DFT results

1. dissociative ionization of gaseous MoO2ClI into MoO2Cl + I⁺ + 2 e⁻ by electron impact: PBE0-D3(BJ)//ωB97X-D3(BJ) (remark: not checked against measurements; includes a large, rough spin-orbit shift) thermochemical reaction threshold ΔE(0 K) 13.26 eV